DFT results

According to PBE, TaNbAsP [Pmm2, orthorhombic] (+1.5% biaxial strain in the (001) plane, other dimensions held) (remark: doubtful) has an average DOS within approximately ±0.2 eV of the Fermi level of 0.108 states/eV per atom.